Computed values

## a bilayer of PtSSe (S-Pt-Se from the bottom) on PtSSe (Se-Pt-S from the bottom) in AcB AcB stacking, sites lettered from the bottom, anions in capitals
rev-vdW-DF2 results
remark: not checked against measurements
valence band edge Ev relative to the vacuum above the top surface: -4.953 eV
conduction band edge with respect to the vacuum level above the slab: -4.563 eV

## (101) face of low-cristobalite SiO₂ carrying 4.9 Cl atoms per nm², one impact of a neutral 25 eV Ar atom, θi = 0°, b = 1.52 Å from Cl at +1.5 Å and 1.48 Å from Si at −0.5 Å relative to the top, T_slab = 0 K
r²SCAN molecular dynamics results
remark: one trajectory, not a mean
total kinetic energy of the atoms remaining at the end of the 237 fs trajectory: 9.13 eV
final potential energy gain after 237 fs: 10.47 eV
energy dissipated by the damping representing the surrounding solid by the end of the 237 fs run: 5.45 eV